{"formula": "LaMnSiF", "sg": "P4/nmm", "case": "double counting: fixed, kelvin: 600", "xc": "PBEsol+DMFT at 600 K with a fixed double counting, paramagnetic", "energy gap from paramagnetic DMFT [eV]": 0.0, "largest long-time local moment (z component, paramagnetic DMFT) [μ_B]": 3.1, "maximum instantaneous local moment along a single axis (DMFT) [μ_B]": 3.35}